First-principles data

According to r2SCAN+rVV10, monoclinic Cu2SiS3 in Cc has a volume per atom of 17.2 A^3/atom.

At the r²SCAN level, GdHf3H8 in #221 shows a volume per atom of 9.4 A^3/atom.

At the HSEsol level, K2MgZnP2 in P-4m2 shows a volume per atom of 23.0 A^3/atom.

According to r2SCAN+rVV10, Cs2FeNiH6 in #225 has a volume per atom of 14.6 A^3/atom.